Computed values

In2O3 (Ia-3) with As on 3.12% of the In sites (9.5×10²⁰ cm⁻³), periodic array of neutral dopants, site beside 6 O, at the undoped r2SCAN lattice, site symmetry 1, no spin-orbit coupling
functional: r2SCAN
remark: not checked against measurements; another form is close in energy, and other methods may prefer it
computed band center of the second-lowest in-gap dopant band relative to E_VBM: 1.27 eV
computed lower band edge of the next-to-lowest impurity band in the gap, above EV: 0.96 eV
computed upper edge of the second-lowest in-gap impurity band relative to the VBM: 1.33 eV
band filling of the second-lowest impurity band inside the gap: 100 %
As site projection of the second-lowest in-gap defect band: 24 %
localization on the atoms neighbouring As of the second-lowest in-gap impurity band: 56 %

phosphorus-doped R3m InGaZnO₄ with a dopant concentration of 1.4×10²¹ cm⁻³ (11.1% of the zinc sites), crystal with separate Ga and Zn layers, neutral dopants in a periodic supercell, undoped r2SCAN lattice parameters, Cs site symmetry, without SOC
functional: HSE06 on r²SCAN geometries
remark: not checked against measurements; the host is distorted throughout the cell; another form is close in energy, and other methods may prefer it; the valence band edge is ill-defined
computed band center of the second-lowest in-gap dopant band relative to E_VBM: 1.61 eV
computed lower band edge of the next-to-lowest impurity band in the gap, above EV: 1.41 eV
computed upper edge of the second-lowest in-gap impurity band relative to the VBM: 1.66 eV
band filling of the second-lowest impurity band inside the gap: 100 %
P site projection of the second-lowest in-gap defect band: 34 %
localization on the atoms neighbouring P of the second-lowest in-gap impurity band: 48 %

GaN:Bi (P63mc, [Bi] = 2.7×10²¹ cm⁻³, 6.25% of N sites), periodically doped with neutral impurities, r2SCAN cell parameters from before doping, excluding SOC
functional: HSE06 on r²SCAN geometries
remark: not checked against measurements
computed band center of the second-lowest in-gap dopant band relative to E_VBM: 1.49 eV
computed lower band edge of the next-to-lowest impurity band in the gap, above EV: 1.25 eV
computed upper edge of the second-lowest in-gap impurity band relative to the VBM: 2.94 eV
band filling of the second-lowest impurity band inside the gap: 100 %
Bi site projection of the second-lowest in-gap defect band: 37 %
localization on the atoms neighbouring Bi of the second-lowest in-gap impurity band: 22 %